Computed values

r2SCAN+U run on Gd2Ni2O5 in P4/mmm finished: modulus of volume elasticity = 140 GPa
r2SCAN meta-GGA run on SrTiO3 in P4mm finished: modulus of volume elasticity = 162 GPa; vs measured: SrTiO3 (perovskite, Pm-3m): bulk modulus = 178.7 GPa (isothermal)